- Ru(cyclo[C(CH2CH2)CHCHCHCH])(EtCp) adsorbed on Al/Ru-terminated RuAl(110): rev-vdW-DF2 (remark: an adsorbate's ring lies on the surface, and has nearly left its metal) q_ads (Bader) -1.14 e, adsorption-induced work function change at a coverage of one adsorbate per 1.77 nm² -0.96 eV, ω_max of the adsorbate (harmonic) 3149 cm⁻¹